Computed values

silicon-I, complex formed by substitutional zinc and substitutional carbon, charge -1, spin 1/2, about Cs symmetry, nucleus: Si with 4 Si at 2.36 to 2.37 Å, 3.88 Å from the atom with the most spin, mean of 2 alike
functional: r2SCAN on HSE06 geometries
integrated spin magnetization in the atom's Voronoi volume: 0.016 electrons

4H-silicon carbide, nickel substituting for silicon, 4H polytype, charge +1, spin 1/2, on the hexagonal site of Si, about Cs symmetry, nucleus: Si with 4 C at 1.87 to 1.89 Å, 3.13 Å from the atom with the most spin, mean of 2 alike
functional: DD-PBE0 on HSE06 geometries
integrated spin magnetization in the atom's Voronoi volume: 0.014 electrons